CrB-type YGe, lattice parameters ordered b > a > c | r²SCAN + Boltzmann transport with electron-phonon scattering (remark: this method missed its lab check) | ρ_ph along the a axis at 295 K: 92.3 μΩ·cm | electron-phonon resistivity at 295 K along [010]: 41.8 μΩ·cm | phonon-limited electrical resistivity along c at 295 K: 14.2 μΩ·cm | phonon-limited electrical resistivity at 295 K from the direction-averaged conductivity: 28.6 μΩ·cm | electron mean free path λ at 295 K, from the ρλ product and the phonon-limited resistivity: 7.25 nm
Cu₂TiAl (Fm-3m) | r²SCAN + Boltzmann transport with electron-phonon scattering (remark: this method missed its lab check) | electron-phonon resistivity ρ_e-ph at T = 295 K: 15.5 μΩ·cm | electron mean free path λ at 295 K, from the ρλ product and the phonon-limited resistivity: 7.42 nm
L10 PdZn | r²SCAN + Boltzmann transport with electron-phonon scattering (remark: this method missed its lab check) | ρ_ph along the a axis at 295 K: 4.93 μΩ·cm | phonon-limited electrical resistivity along c at 295 K: 2.63 μΩ·cm | phonon-limited electrical resistivity at 295 K from the direction-averaged conductivity: 3.81 μΩ·cm | electron mean free path λ at 295 K, from the ρλ product and the phonon-limited resistivity: 29.0 nm
L10 TiGa | PBEsol + Boltzmann transport with electron-phonon scattering (remark: the same calculation in r2SCAN missed its lab check) | ρ_ph along the a axis at 295 K: 12.3 μΩ·cm | phonon-limited electrical resistivity along c at 295 K: 27.6 μΩ·cm | phonon-limited electrical resistivity at 295 K from the direction-averaged conductivity: 15.1 μΩ·cm | electron mean free path λ at 295 K, from the ρλ product and the phonon-limited resistivity: 6.07 nm